First-principles data

With PET-OMAD-S (machine-learned potential), we obtain for HfZr5C6 (C2/m) (+1.5% biaxial strain in the (100) plane) a volume of 13 Å³ per atom. Calculations on Rb2MgMnF6 (Fm-3m) (spins alternating (001) planes) with TPSSh yield a magnetic moment of 0.0 μB per atom. Calculations on TaNb2Mo4 (R3m) with PET-OMAD-S (machine-learned potential) yield a lowest optical phonon at the zone centre (negative if imaginary) of 30.83 cm⁻¹. Calculations on Sc3Ag3VTe8 (R-3m) with PET-OMat-S (machine-learned potential) yield a bulk modulus of 44 GPa. With DFT-PBEsol, we obtain for Ni3AgIn5 (I-4m2) (on the lattice of Au3AgIn5) a density of states within about 0.2 eV of the Fermi level of 0.608 states/eV per atom. Calculations on C6H6Cl6FeO9Ru2 (P-1) (at 1.5 GPa) with vdW-DF-cx yield a magnetic moment of 0.1 μB per atom. Calculations on NbNi2Ag3Al2 (P3m1) with PET-OMat-S (machine-learned potential) yield a lowest optical phonon at the zone centre (negative if imaginary) of 70.68 cm⁻¹. Calculations on VPbO2 (R-3m) (spins tetrahedral) with DFT-PBEsol (remark: doubtful) yield an energy relative to the parallel start of 71.32 meV per V atom. With DFT-HSE06, we obtain for Sc4GaC2Pb (P-6m2) a computed band gap of 0.0 eV. With DFT-PBEsol, we obtain for PaRu2In (Fm-3m) (+1.6% biaxial strain in the (001) plane) a volume of 18 Å³ per atom. With DFT (LDA), we obtain for Ta2MoS4Se2 (P-6m2) (+3% biaxial strain in the (0001) plane) a volume of 20 Å³ per atom. With DFT-HSE06, we obtain for SrPdCu4 (P-6m2) (+1.5% biaxial strain in the (0001) plane) a computed band gap of 0.0 eV. Calculations on V2W7 (P-3m1) with PET-OMat-S (machine-learned potential) yield a volume of 16 Å³ per atom. Calculations on Al2SnSe (I-42d) (at 4 GPa) with DFT-PBEsol yield a volume of 25 Å³ per atom. Calculations on Co8Ge (I4/mmm) with DFT-r2SCAN (remark: doubtful: it includes the strain energy of another functional's geometry) yield a formation energy of 0.0 eV per atom. With DFT-HSE06, we obtain for CoNi (Pnma) (remark: doubtful: the cell isn't fully relaxed) a volume of 12 Å³ per atom. Calculations on NbMo7 (P4/mmm) (at 20 GPa) with DFT-r2SCAN yield a density of states within about 0.2 eV of the Fermi level of 0.487 states/eV per atom. Calculations on SnCd3Se4 (I4/mmm) (-1% biaxial strain in the (001) plane) with DFT-PBEsol yield a density of states within about 0.2 eV of the Fermi level of 0.185 states/eV per atom, an energy relative to the unstrained cell of 2.260 meV/atom and a mean in-plane stress, positive in tension of -1.420 GPa. With DFT-r2SCAN, we obtain for HfZrTaTe6 (R3) a density of states within about 0.2 eV of the Fermi level of 0.485 states/eV per atom. With PET-OMat-S (machine-learned potential), we obtain for Hf3TiRu2 (Amm2) a volume of 18 Å³ per atom. With DFT-PBEsol, we obtain for Fe6GaAl5 (Cmmm) (no spin) a lattice constant a of 4.019 Å, a lattice constant b of 12.05 Å, a lattice constant c of 5.682 Å, a density of 6.510 g/cm³ and a mean distance to the nearest neighbour of 2.452 Å. With DFT-r2SCAN, we obtain for Al4AsSb3 (R3m) a formation energy of -0.3 eV per atom. With OFR2, we obtain for HfZr3Mo2Ge4 (Amm2) (remark: doubtful: it includes the strain energy of another functional's geometry) a formation energy of -0.7 eV per atom. Calculations on 1T'-molybdenum(IV) telluride (+1.12% shear strain between [001] and [010]) with r2SCAN+D3(BJ) yield a density of states within about 0.4 eV of the Fermi level of 0.302 states/eV per atom, an energy relative to the unstrained cell of 0.247 meV/atom and a shear stress of 0.280 GPa.